Computed values

r²SCAN+rVV10 with HSE06 band edges gives aluminum-site cobalt in tetragonal ordered AlSb0.5As0.5 (P-4m2, No. 115) (atomically ordered alloy, growth limit most favourable to defect formation, cobalt and aluminum chemical potentials of -0.6 and -0.47 eV, respectively, measured from the elements) (remark: the defect may not keep this charge in a larger cell; not checked against measurements) a defect formation energy of the +1 charge state for EF at the valence band edge of 2.43 eV.

r²SCAN+rVV10 with HSE06 band edges predicts that an interstitial hydrogen atom in CdTe (cadmium(II) telluride) (under the most favourable growth conditions for the dopant, Δμ_H = -0.71 eV relative to the elemental phase) (remark: not checked against measurements) has a defect formation energy of the +1 charge state for EF at the valence band edge of 1.02 eV, a defect formation energy of the -1 charge state for EF at the valence band edge of 3.38 eV and an E_form (EF at midgap) of 1.81 eV.